Computed values

crystal; symmetry; case; method; remark; me* [m_e]; experimental value
Se; P3121, #152; -; DFT (LDA); doubtful: the gap is so narrow that the bands may be inverted; 0.06; -
SnSi11; Cm, #8; ε_[001] = -0.75%, uniaxial; GFN1-xTB (tight binding); doubtful; 0.40; -
Ba2H3NO6; P-62m; +2% uniaxial strain along [0001], other dimensions held; DFT (r2SCAN); -; 3.63; -
Sb4Se5S; -; sheet, +0.8% uniaxial strain in its plane, at right angles to a shortest lattice vector; DFT (PBEsol); -; 0.25; -
YScN2; P-4m2, #115; -; DFT (PBEsol); -; 0.75; -
HgZnS2; Cm, #8; -; DFT (PBEsol); -; 0.07; -
CdZnSiTe4; Aem2, #39; -; DFT (PBE); -; 0.69; -
BaCa2Sn3O9; P4/mmm; on the lattice of BaSr2Sn3O9; DFT (PBEsol); -; 0.19; -
Lu2TaNbO8; C2, #5; -; DFT (r2SCAN); -; 3.26; -
HfZr2TiO8; I-4, #82; -; DFT (PBEsol); doubtful; 2.75; -
cubic SnO2; Pa-3, #205; pressurized to 8 GPa; optB88-vdW; -; 0.10; SnO2 (rutile, P42/mnm) at ambient pressure: electron mass = 0.24 m_e
Pb2HfZrO6; P4/mmm, #123; -; WC; doubtful; 0.27; -
8H-ZnS; -; -; DFT (PBE); -; 0.17; ZnS (phase not stated): electron mass = 0.27 m_e (300 K, zincblende and wurtzite not distinguished)
In3SbS2Se4; Cm, #8; ε_[100] = +1%, uniaxial; PBE+D3(BJ); -; 0.13; -
LiAlH4; I41/a, #88; +2% [001] uniaxial strain, lateral dimensions fixed; LAK; doubtful; 0.58; -
Sc3C2Br; P-3m1, #164; -; TASK; -; 0.57; -
Si5GeN8; Pm; +1.2% uniaxial strain along [010]; DFT (LDA); -; 0.50; -
KO3Br; R3m, #160; +3% shear deformation between [0001] and [11-20]; DFT (LDA); -; 0.52; -
YSc4GaN6; Cm; -0.5% biaxial strain in the (100) plane; DFT (PBEsol); -; 0.22; -
MgCdZn2O4; Pmm2, #25; (100)-plane biaxial strain: -1%; DFT (PBE); -; 0.15; -
MgSnO3; P4mm, #99; -; mBJ; -; 0.34; -
WMo3O12; Pm, #6; -; r2SCAN+rVV10; -; 0.88; -
WMoS2Se2; Cm; +2.4% uniaxial strain along [001]; mBJ; -; 0.75; -
h-BN; -; (0001)-plane biaxial strain: +2%; DFT (r2SCAN); -; 0.54; -